{"compound": "displacement of 2 H2O from [Ni(H2O)6]²⁺(aq) by C2H8N2(aq) to form [Ni(C2H8N2)(H2O)4]²⁺(aq)", "system": "ligand, in any protonation state: ethylenediamine", "method": "PBE0-D3(BJ)/SMD//B3LYP-D4 with no outer waters", "remark": "the same calculation in ωB97M-V/SMD missed its lab check; the method's mean absolute error on like measurements is 8.8 log units", "log₁₀ K_bind (25 °C)": 15.0}
{"compound": "displacement of 3 H2O from [Cd(H2O)7]²⁺(aq) by C2H7NO(aq) to form [Cd(C2H7NO)(H2O)4]²⁺(aq)", "system": "ligand, in any protonation state: ethanolamine", "method": "r²SCAN-D4/SMD//B3LYP-D4 with no outer waters", "remark": "the same calculation in ωB97M-V/SMD missed its lab check; the method's mean absolute error on like measurements is 8.8 log units", "log₁₀ K_bind (25 °C)": 6.3}
{"compound": "the aqueous equilibrium [ZrF(H2O)7]³⁺ + F⁻ ⇌ [ZrF2(H2O)6]²⁺ + H2O", "method": "r²SCAN-D4/SMD//B3LYP-D4 with no outer waters", "remark": "the same calculation in ωB97M-V/SMD missed its lab check; the method's mean absolute error on like measurements is 8.8 log units", "log₁₀ K_bind (25 °C)": 28.7}
{"compound": "conversion of aqueous [Hg(NH3)4]²⁺ to [Hg(NH3)5]²⁺ by uptake of one NH3", "method": "PBE0-D3(BJ)/SMD//B3LYP-D4 with no outer waters", "remark": "the same calculation in ωB97M-V/SMD missed its lab check; the method's mean absolute error on like measurements is 8.8 log units", "log₁₀ K_bind (25 °C)": -1.6}